Computed values

Q: What does r2SCAN+D3(BJ) give for a 2D sheet of Cd1 Cl2 [R-3m, no. 166] (3 layers)?
A: The electron affinity is 4.09 eV.

Task: estimate the WC result for phosphorus replacing nitrogen in a sheet of Br1 N1 Zr1 (1 in 8) (remark: doubtful).
Answer: electron affinity 4.84 eV

Q: What does DFT-PBEsol give for the (100) surface of Na3LiAgCl3Br2 [Imm2] (6.0 Å film)?
A: The electron affinity is 3.57 eV.

Task: estimate the DFT-PBE result for the (100) surface of Al2PAs [P-4m2] (6.0 Å film).
Answer: electron affinity 5.10 eV

Experiment gives the (110) surface of InP (F-43m) an electron affinity of 4.38 eV (single crystal, (110) face, photoelectric threshold minus gap).
Task: estimate the HSE06@PBE result for the cubic InP (110) surface [F-43m, no. 216] (8.3 Å film).
Answer: electron affinity 3.68 eV

Task: estimate the PBE0@PBE result for the Ge5 Si1 (100) surface [Imm2, no. 44] (8.1 Å film, hydrogen-capped).
Answer: electron affinity 2.87 eV

Task: estimate the DFT-PBE result for the ordered Mg0.4Cd0.6Se0.2Te0.8 (010) surface [Cm, no. 8] (4.6 Å film).
Answer: electron affinity 3.42 eV

Task: estimate the DFT-HSE06 result for the Co1 In2 Na3 O6 (010) surface [C2/m, no. 12] (4.7 Å film).
Answer: electron affinity 2.85 eV